Simulation summary

AlInO3 in No. 161, at 5 GPa
functional: HSE06@PBE
theoretical min. direct gap: 3.928 eV